First-principles data

When a neutral Co-on-Ni antisite (site 4 of 5) in Ni5Co3 (space group Pmm2) (Co-rich case, periodic cell with 32 atoms) is calculated with r2SCAN+rVV10 (remark: doubtful: it includes the strain energy of another functional's geometry), the defect formation energy is -0.13 eV.

When a neutral Ge vacancy in ordered Si0.5Ge0.25Sn0.25 (space group Imm2) (32-atom supercell, elemental reference states) is calculated with GGA-PBEsol, the defect formation energy is 2.91 eV.

When neutral interstitial Li in ZnK3F6 (space group I4/m) (30-atom supercell, elemental reference states) is calculated with HSE06 hybrid DFT (remark: doubtful: it includes the strain energy of another functional's geometry), the defect formation energy is -6.06 eV.

We ran r2SCAN meta-GGA on a neutral Al vacancy (next to 6 Al and 8 Co) in Al5Co4Ir (space group Cmmm) (40-atom supercell, elemental reference states) (remark: doubtful: it includes the strain energy of another functional's geometry) and found that its defect formation energy is 3.43 eV.

We ran PET-MAD-S 1.6 (machine-learned potential) on a neutral Sr vacancy in Cu3AgSr2Sb4 (space group P-4m2) (40-atom supercell, elemental reference states) and found that its defect formation energy is 3.57 eV.

We ran HSE06 hybrid DFT on a neutral Ge interstitial in GeFCl (space group P1) (36-atom cell, from the pure elements) (remark: doubtful: it includes the strain energy of another functional's geometry) and found that its defect formation energy is 2.23 eV.

When a neutral Pt vacancy in Al3PtY4 (space group Pmm2) (32-atom supercell, elemental reference states) is calculated with r2SCAN meta-GGA, the defect formation energy is 3.49 eV.

When a neutral S vacancy (next to 2 Cd and 4 Sn) in Cd4SnS5 (space group I4/mmm) (50-atom cell, from the pure elements) is calculated with PET-OMat-S (machine-learned potential), the defect formation energy is 1.21 eV.

We ran GGA-PBEsol on a neutral Au vacancy (site 2 of 4) in Au6TiY (space group Pmm2) (32-atom supercell, elemental reference states) and found that its defect formation energy is 1.51 eV.

When a neutral H interstitial in Ni4CuIn (space group F-43m) (24-atom cell, from the pure elements) is calculated with GGA-PBEsol (remark: not the ground state; doubtful), the defect formation energy is -0.05 eV.

When a neutral Se interstitial in Y5SiSe4 (space group I4/m) (30-atom supercell, elemental reference states) is calculated with PET-OMAD-S (machine-learned potential), the defect formation energy is 2.11 eV.

When a neutral Sc-on-Mg antisite (next to 2 La, 10 Mg and 2 Sc) in ScLaMg6 (space group P4/mmm) (32-atom supercell, elemental reference states) is calculated with r2SCAN meta-GGA, the defect formation energy is 0.55 eV.

When a neutral Zr-on-Cu antisite in ZnCu4Zr (space group F-43m) (24-atom supercell, elemental reference states) is calculated with PET-OMat-S (machine-learned potential), the defect formation energy is 1.76 eV.

When a neutral Sn-on-Si antisite (site 1 of 3) in ordered Sn0.4375Ge0.375Si0.1875 (space group Pm) (32-atom supercell, elemental reference states) is calculated with r2SCAN meta-GGA, the defect formation energy is -0.14 eV.

When a neutral Sn-on-Sb antisite in AuSnSb (space group P3m1) (27-atom cell, from the pure elements) is calculated with PET-OMat-S (machine-learned potential), the defect formation energy is -0.08 eV.

When a neutral Se vacancy (site 3 of 3) in ordered MoS0.5Se1.5 (space group P3m1) (24-atom supercell, elemental reference states) is calculated with r2SCAN+D3(BJ), the defect formation energy is 3.17 eV.

We ran r2SCAN meta-GGA on neutral interstitial O in Ga6PAs2Sb3 (space group P3m1) (48-atom supercell, elemental reference states) and found that its defect formation energy is -1.39 eV.

We ran r2SCAN+SOC on a neutral Ge vacancy (site 1 of 3) in Sr2Rh3PdGe4 (space group P-4m2) (30-atom cell, from the pure elements) (remark: doubtful: it includes the strain energy of another functional's geometry) and found that its defect formation energy is 1.55 eV.

When a neutral Ba-on-Mg antisite in ZnAuMg2Ba (space group I4mm) (25-atom supercell, elemental reference states) is calculated with r2SCAN meta-GGA, the defect formation energy is 0.71 eV.

When a neutral Pt vacancy (site 1 of 4) in ZnPt7Ca2P3 (space group I-4m2) (26-atom supercell, elemental reference states) is calculated with PET-OMAD-S (machine-learned potential), the defect formation energy is 1.26 eV.

We ran HSE06 hybrid DFT on a neutral Zn interstitial in Al4Zn3La2Mg (space group P-4m2) (30-atom supercell, elemental reference states) (remark: doubtful: it includes the strain energy of another functional's geometry) and found that its defect formation energy is 1.67 eV.

When a neutral Ni vacancy in AgNiSr3 (space group P-1) (30-atom supercell, elemental reference states) is calculated with vdW-DF2 (remark: doubtful: it includes the strain energy of another functional's geometry), the defect formation energy is 0.53 eV.

When a neutral Na vacancy (14-fold site) in Na5Co2S4Br (space group I4mm) (36-atom cell, from the pure elements) is calculated with GGA-PBEsol, the defect formation energy is 1.57 eV.

We ran N12 on a neutral H interstitial in Y2GeCl2 (space group R-3m) (35-atom cell, from the pure elements) (remark: doubtful: it includes the strain energy of another functional's geometry) and found that its defect formation energy is 0.32 eV.

When a neutral Mo vacancy (site 1 of 3) in CrMo6TiN8 (space group P-1) (32-atom supercell, elemental reference states) is calculated with SevenNet-0 (machine-learned potential), the defect formation energy is 1.64 eV.

We ran GGA-PBEsol on a neutral Ge-on-Si antisite (site 3 of 5) in Sn3Ge4Si5 (space group Pm) (24-atom supercell, elemental reference states) and found that its defect formation energy is -0.07 eV.

When a neutral Al-on-In antisite (site 4 of 4) in Al2GaIn4As7 (space group R3m) (42-atom supercell, elemental reference states) is calculated with HSE06 hybrid DFT (remark: doubtful: it includes the strain energy of another functional's geometry), the defect formation energy is -0.62 eV.

When a neutral N vacancy (site 3 of 3) in Ti2CN (space group P3m1) (48-atom cell, from the pure elements) is calculated with HSE06 hybrid DFT (remark: doubtful: it includes the strain energy of another functional's geometry), the defect formation energy is 2.67 eV.

We ran HSE06 hybrid DFT on a neutral Ge interstitial in Al3Pt4Y2Ge (space group P-4m2) (30-atom supercell, elemental reference states) (remark: doubtful: it includes the strain energy of another functional's geometry) and found that its defect formation energy is 2.63 eV.

We ran HSE06 hybrid DFT on a neutral Ag vacancy in Al3Zn4AgBa2 (space group P-4m2) (40-atom supercell, elemental reference states) (remark: doubtful: it includes the strain energy of another functional's geometry) and found that its defect formation energy is 0.65 eV.

When a neutral Si vacancy (5-fold site) in GaPt7Ca2Si3 (space group I-4m2) (26-atom supercell, elemental reference states) is calculated with DFT-LDA (remark: doubtful: it includes the strain energy of another functional's geometry), the defect formation energy is 3.65 eV.

We ran GGA-PBEsol on a neutral In interstitial in In3Se2S2 (space group R3m) (28-atom supercell, elemental reference states) and found that its defect formation energy is -0.54 eV.